Calculated properties

compound  system  theory  length of the shortest adsorbate-to-surface Cu-H bond [Å]  length of the shortest O-H···O H-bond, measured from the surface H atom to the acceptor [Å]  largest change in Cu-O bond length on adsorption [Å]  largest change in C-O bond length on adsorption [Å]  largest change in Cu-N bond length on adsorption [Å]
bis(1-dimethylamino-2-propoxo)copper adsorbed on α-cristobalite SiO2(101) with 4.9 single silanols per nm²  coverage 0.61 per nm², intact  r²SCAN+rVV10  2.31  1.52  0.039  0.032  0.018